* Nb2Sn in I4/mmm: DFT-r2SCAN elastic Debye temperature θD 382.8 K
* AlRhMo2 in No. 123, constrained to the Mo2RhCo lattice: DFT-HSE06 elastic Debye temperature θD 518.3 K